Simulation summary

Zn2GeSiN4 [Pc, no. 7] ((010) plane strained biaxially by +1.5%) was studied in DFT-PBEsol, where its longest Zn bond length in the first coordination shell equals 2.072 Å and its ε⊥ (normal to the (010) plane) equals -0.945 %.